Calculations on an isolated slab with 5 metal-atom layers built from bulk antipolar Pbca Hf<sub>0.5</sub>Zr<sub>0.5</sub>O<sub>2</sub> in the (201) orientation (indexed on a 10.0 × 5.2 × 5.1 Å cell, Hf and Zr in alternate planes, bare) with LDA on r²SCAN+rVV10 geometries (remark: not checked against measurements) yield an E(parent bulk) − E(monoclinic P21/c bulk) of 26.8 meV per cation.